Compound, Symmetry, System, Method, Remark, Result
Mn3SnN antiperovskite, -, Ir at infinite dilution, r2SCAN, it replaces Sn, solution enthalpy at the solid solubility limit 1.12 eV; change in volume on solute incorporation -8.4 Å³ per solute atom
Ti6O (titanium oxide), P-31c, Sn at infinite dilution, r2SCAN, it replaces Ti, solution enthalpy at the solid solubility limit 1.45 eV; change in volume on solute incorporation 4.8 Å³ per solute atom
PtGe2, Pnnm, dilute P solute, r2SCAN, it replaces Ge, solution enthalpy at the solid solubility limit 0.37 eV; change in volume on solute incorporation -3.6 Å³ per solute atom
A15 Mo3Al, Pm-3n, Sc at infinite dilution, r2SCAN, it replaces Mo, solution enthalpy at the solid solubility limit 0.71 eV; change in volume on solute incorporation 4.5 Å³ per solute atom; E_bind of the solute with its most strongly bound neighboring vacancy 0.98 eV
Zr3Zn3N (zirconium zinc nitride), Fd-3m, Cu at infinite dilution, r2SCAN, it replaces Zn, solution enthalpy at the solid solubility limit -0.03 eV; change in volume on solute incorporation -2.1 Å³ per solute atom
ScMnGe (scandium manganese germanide), P-62m, Ga at infinite dilution, r2SCAN, it replaces Ge, solution enthalpy at the solid solubility limit -0.26 eV; change in volume on solute incorporation 1.7 Å³ per solute atom
cobalt monoboride (CoB), Pnma, Si at infinite dilution, r2SCAN, it replaces B, solution enthalpy at the solid solubility limit 1.77 eV; change in volume on solute incorporation 7.3 Å³ per solute atom
Ce3In intermetallic, Pm-3m, Al at infinite dilution, r2SCAN, it replaces In, solution enthalpy at the solid solubility limit 0.06 eV; change in volume on solute incorporation -9.1 Å³ per solute atom; solute magnetic moment -0.1 Bohr magnetons
L12-ordered CoPt3, -, Ga at infinite dilution, r2SCAN, it replaces Co, solution enthalpy at the solid solubility limit 0.29 eV; change in volume on solute incorporation 1.8 Å³ per solute atom
L21 Co2FeAl, -, Ge at infinite dilution, r2SCAN, it replaces Al, solution enthalpy at the solid solubility limit -0.27 eV; change in volume on solute incorporation 0.9 Å³ per solute atom
Ir3Si4 (iridium silicide), Pnma, La at infinite dilution, r2SCAN, it replaces Si, solution enthalpy at the solid solubility limit 4.38 eV; change in volume on solute incorporation 19.3 Å³ per solute atom
TbAgPb intermetallic, P63mc, Sb at infinite dilution, r2SCAN, it replaces Pb, solution enthalpy at the solid solubility limit 0.70 eV; change in volume on solute incorporation -2.8 Å³ per solute atom
Y5Ru2 intermetallic, C2/c, Sr at infinite dilution, r2SCAN, it replaces Y, solution enthalpy at the solid solubility limit 0.76 eV; change in volume on solute incorporation 6.7 Å³ per solute atom
Ti4C3N, Pm-3m, Al at infinite dilution, r2SCAN, it replaces Ti, solution enthalpy at the solid solubility limit 1.70 eV; change in volume on solute incorporation -1.1 Å³ per solute atom
Ti3VN4, Pm-3m, dilute As solute, r2SCAN, it replaces N, solution enthalpy at the solid solubility limit 4.28 eV; change in volume on solute incorporation 14.3 Å³ per solute atom
ThPtGa intermetallic, P-62m, Sn at infinite dilution, r2SCAN, it replaces Ga, solution enthalpy at the solid solubility limit 0.38 eV; change in volume on solute incorporation 7.2 Å³ per solute atom
orthorhombic PtSi, Pnma, dilute B solute on Si's site, r2SCAN, -, solution enthalpy at the solid solubility limit 0.90 eV; change in volume on solute incorporation -5.7 Å³ per solute atom
Ti3AlC2, P63/mmc, dilute Co solute, r2SCAN, it replaces Al, solution enthalpy at the solid solubility limit 1.76 eV; change in volume on solute incorporation -2.4 Å³ per solute atom; solute magnetic moment 1.9 Bohr magnetons
CaAg2Ge2 (calcium silver germanide), I4/mmm, As at infinite dilution, r2SCAN, it replaces Ge, solution enthalpy at the solid solubility limit 0.50 eV; change in volume on solute incorporation 2.1 Å³ per solute atom
γ-titanium aluminide, P4/mmm, Ni at infinite dilution, r2SCAN, it replaces Al, solution enthalpy at the solid solubility limit 0.39 eV; change in volume on solute incorporation -4.6 Å³ per solute atom
FeB-type titanium monosilicide, -, Ru at infinite dilution, r2SCAN, it replaces Ti, solution enthalpy at the solid solubility limit 1.36 eV; change in volume on solute incorporation -3.3 Å³ per solute atom
Zr5Sb3S, P63/mcm, Cu at infinite dilution, r2SCAN, it replaces S, solution enthalpy at the solid solubility limit 0.15 eV; change in volume on solute incorporation -1.4 Å³ per solute atom
Ta5B6, Cmmm, dilute Cu solute, r2SCAN, it replaces B, solution enthalpy at the solid solubility limit 1.47 eV; change in volume on solute incorporation 7.5 Å³ per solute atom
Cr3Si-type V3Ni, -, W at infinite dilution, r2SCAN, it replaces Ni, solution enthalpy at the solid solubility limit 0.33 eV; change in volume on solute incorporation 6.5 Å³ per solute atom
YNi12B6 (yttrium nickel boride), R-3m, Te at infinite dilution, r2SCAN, it replaces Y, solution enthalpy at the solid solubility limit 3.40 eV; change in volume on solute incorporation 3.6 Å³ per solute atom
Hf3AlN (hafnium aluminum nitride), Cmcm, Y at infinite dilution, r2SCAN, it replaces Hf, solution enthalpy at the solid solubility limit 0.71 eV; change in volume on solute incorporation 7.2 Å³ per solute atom
B1 titanium carbide, -, Au at infinite dilution, r2SCAN, it replaces C, solution enthalpy at the solid solubility limit 3.98 eV; change in volume on solute incorporation 17.6 Å³ per solute atom; E_bind of the solute with its most strongly bound neighboring vacancy -0.02 eV
SrNiSn3 intermetallic, I4mm, Al at infinite dilution, r2SCAN, it replaces Sn, solution enthalpy at the solid solubility limit 1.00 eV; change in volume on solute incorporation -9.1 Å³ per solute atom
Zr3GaC2, P63/mmc, dilute Al solute, r2SCAN, it replaces Ga, solution enthalpy at the solid solubility limit 0.18 eV; change in volume on solute incorporation 1.2 Å³ per solute atom
ErCd3, Cmcm, dilute Ir solute, r2SCAN, it replaces Cd, solution enthalpy at the solid solubility limit 0.50 eV; change in volume on solute incorporation -9.1 Å³ per solute atom
ErMnNi4 intermetallic, F-43m, Si at infinite dilution, r2SCAN, it replaces Ni, solution enthalpy at the solid solubility limit 0.36 eV; change in volume on solute incorporation 0.5 Å³ per solute atom
YMgAg, P-62m, dilute Bi solute, r2SCAN, it replaces Ag, solution enthalpy at the solid solubility limit -0.01 eV; change in volume on solute incorporation 8.7 Å³ per solute atom